First-principles data

Formula; System; Functional; Remark; ΔE_rxn (separated reactants → adsorbed products) [eV]
Ru(0001) (clean surface); "reaction Ta(NMe2)5 → Ta(NMe2)4* + NMe2* (Ta(NMe2)5 = pentakis(dimethylamido)tantalum) at a full inhibitor layer of aniline (bound by aniline → C6H6N* + ½ H2; 1.9 per nm²), supercell area of 1.57 nm²"; rev-vdW-DF2//r2SCAN+rVV10; "not checked against measurements; a product has no bond to the surface, and might desorb"; -0.33